Ta4CP3 (Pm-3m)
functional: DFT-LDA
remark: doubtful: the cell and its end members may not have kept one structure
energy of mixing from TaC and TaP in the Fm-3m structure: 248.0 meV/atom